KNa3Ag2SbBi in Pm
functional: SevenNet-l3i5 (machine-learned potential)
Voigt–Reuss–Hill shear modulus: 8.17 GPa
E_Hill: 21.85 GPa
highest phonon frequency at q = 0 for the cell used in the calculation: 181.7 cm-1
formation energy referenced to the Amm2 phases of Na4Ag2SbBi and K4Ag2SbBi: 17.17 meV atom⁻¹
Hill-averaged Poisson ratio: 0.338
aggregate compressional wave velocity VP: 2.706 km/s

MgPb3S2Se2 in R3m
functional: DFT (PBEsol)
Voigt–Reuss–Hill shear modulus: 29.75 GPa
E_Hill: 76.50 GPa
second-order elastic constant C11: 92.36 GPa
second-order elastic constant C12: 38.56 GPa
second-order elastic constant C13: 45.86 GPa

In3As2P in Cmc21
functional: SOGGA
Voigt–Reuss–Hill shear modulus: 27.03 GPa
E_Hill: 70.57 GPa
highest phonon frequency at q = 0 for the cell used in the calculation: 319.1 cm-1
Hill-averaged Poisson ratio: 0.306
Vickers hardness predicted by an empirical model: 4.081 GPa
aggregate compressional wave velocity VP: 4.227 km/s

SrOsO3 in C2/m
functional: MACE-MPA-0 (machine-learned potential)
Voigt–Reuss–Hill shear modulus: 38.22 GPa
E_Hill: 99.19 GPa
Hill-averaged Poisson ratio: 0.298
aggregate compressional wave velocity VP: 4.402 km/s
polycrystalline transverse sound velocity: 2.362 km/s
Debye temperature from elastic constants: 313.0 K

BaYCuSe3 in P21/m
functional: PET-OMAD-S (machine-learned potential)
Voigt–Reuss–Hill shear modulus: 26.16 GPa
E_Hill: 66.10 GPa
Hill-averaged Poisson ratio: 0.263
aggregate compressional wave velocity VP: 3.821 km/s
polycrystalline transverse sound velocity: 2.166 km/s
Debye temperature from elastic constants: 241.6 K

YPt2Al in P63/mmc
functional: MACE-MPA-0 (machine-learned potential)
Voigt–Reuss–Hill shear modulus: 52.86 GPa
E_Hill: 137.9 GPa
second-order elastic constant C11: 198.5 GPa
second-order elastic constant C12: 103.6 GPa
second-order elastic constant C13: 71.82 GPa
second-order elastic constant C33: 174.0 GPa

Y3FeAl3Sn2 in P-62m
functional: PET-OMat-S (machine-learned potential)
Voigt–Reuss–Hill shear modulus: 42.25 GPa
E_Hill: 105.8 GPa
second-order elastic constant C11: 106.5 GPa
second-order elastic constant C12: 53.60 GPa
second-order elastic constant C13: 49.02 GPa
second-order elastic constant C33: 126.3 GPa

Ca2PbBr6 in C2/m
functional: SevenNet-l3i5+D3(BJ) (machine-learned potential)
Voigt–Reuss–Hill shear modulus: 7.14 GPa
E_Hill: 18.84 GPa
Hill-averaged Poisson ratio: 0.319

MgGaAlSe2TeS in P1
functional: DFT (PBEsol)
Voigt–Reuss–Hill shear modulus: 17.96 GPa
E_Hill: 45.93 GPa
highest phonon frequency at q = 0 for the cell used in the calculation: 405.5 cm-1
formation energy referenced to the C2 phases of MgGaAlSe2Te2 and MgGaAlSe2S2: 7.889 meV atom⁻¹
Hill-averaged Poisson ratio: 0.279
aggregate compressional wave velocity VP: 3.812 km/s

SrMg2Ag4 in I4/mmm
functional: PET-OMAD-S (machine-learned potential)
Voigt–Reuss–Hill shear modulus: 24.70 GPa
E_Hill: 64.49 GPa
second-order elastic constant C11: 97.86 GPa
second-order elastic constant C12: 47.08 GPa
second-order elastic constant C13: 27.55 GPa
second-order elastic constant C33: 99.06 GPa

CsKNaI3 in C2/m
functional: MACE-MPA-0 (machine-learned potential)
Voigt–Reuss–Hill shear modulus: 5.42 GPa
E_Hill: 13.96 GPa
highest phonon frequency at q = 0 for the cell used in the calculation: 131.6 cm-1
formation energy referenced to the P-3m1 phases of CsK2I3 and CsNa2I3: 10.18 meV atom⁻¹
Hill-averaged Poisson ratio: 0.288
aggregate compressional wave velocity VP: 2.298 km/s

RuRh4Pt4 in I4/mmm
functional: PET-OMat-S (machine-learned potential)
Voigt–Reuss–Hill shear modulus: 109.8 GPa
E_Hill: 286.6 GPa
second-order elastic constant C11: 397.7 GPa
second-order elastic constant C12: 149.6 GPa
second-order elastic constant C13: 185.6 GPa
second-order elastic constant C33: 371.5 GPa